At the DFT (PBEsol) level, Fe₂Pd₂Ni₃ intermetallic [C2/m] ((001)-plane biaxial strain: +0.8%) shows an atomic volume of 12.1 Å3/atom.